Q: What does r²SCAN on r²SCAN+rVV10 geometries give for intact adsorbed N2O on clean Ru(0001) (adsorbed at an areal density of 0.99/nm²) (remark: at best metastable, as a reacted form is lower)?
A: The WF after adsorption is 5.42 eV.

Task: estimate the r²SCAN on r²SCAN+rVV10 geometries result for intact adsorbed OH on Ir(111) surface with a 1/4 ML (2×2) oxygen overlayer in fcc hollow sites (adsorbed at an areal density of 0.98/nm²).
Answer: WF after adsorption 5.78 eV

Q: What does r²SCAN on r²SCAN+rVV10 geometries give for intact adsorbed HfCp2Cl2 on clean Mo(110) (adsorbed at an areal density of 0.89/nm²) (remark: at best metastable, as a reacted form is lower)?
A: The WF after adsorption is 2.98 eV.

Task: estimate the r²SCAN on r²SCAN+rVV10 geometries result for intact adsorbed trisilylamine on TiN(100) (clean surface) (adsorbed at an areal density of 0.86/nm²) (remark: at best metastable, as a reacted form is lower).
Answer: WF after adsorption 3.00 eV

Task: estimate the r²SCAN on r²SCAN+rVV10 geometries result for intact adsorbed PhSH on bare W(110) (coverage 0.88 per nm²) (remark: at best metastable, as a reacted form is lower).
Answer: WF after adsorption 3.97 eV

Q: What does r²SCAN on r²SCAN+rVV10 geometries give for intact adsorbed SiMe3(NHSiMe3) on RuAl(110) (clean surface) (adsorbed at an areal density of 1.00/nm²) (remark: at best metastable, as a reacted form is lower)?
A: The WF after adsorption is 3.89 eV.

Task: estimate the r²SCAN on r²SCAN+rVV10 geometries result for reacted AlHMe2 (split into C2H6Al (on Rh) and H (on Rh)) on clean Rh(111) (adsorbed at an areal density of 1.01/nm²) (remark: other products may be lower).
Answer: WF after adsorption 4.71 eV

Task: estimate the r²SCAN on r²SCAN+rVV10 geometries result for reacted ZnMe2 (split into CH3Zn (on Co) and CH3 (on Si)) on bare CoSi2(111) slab whose topmost trilayer is Si–Co–Si (adsorbed at an areal density of 0.91/nm²) (remark: other products may be lower).
Answer: WF after adsorption 5.08 eV

Task: estimate the r²SCAN on r²SCAN+rVV10 geometries result for reacted SOCl2 (split into OS (on Ni and Si) and 2 × Cl (on Si)) on bare NiSi(010), in the setting Pnma, whose b is the shortest axis (coverage 0.89 per nm²) (remark: the thin slab distorts; the surface is metastable, as it has a lower form; other products may be lower).
Answer: WF after adsorption 5.22 eV

Q: What does r²SCAN on r²SCAN+rVV10 geometries give for intact adsorbed MoCl5 on clean Cu(111) (adsorbed at an areal density of 1.14/nm²)?
A: The WF after adsorption is 5.93 eV.

Q: What does r²SCAN on r²SCAN+rVV10 geometries give for intact adsorbed NO on NiAl(110) (clean surface) (adsorbed at an areal density of 1.08/nm²)?
A: The WF after adsorption is 4.93 eV.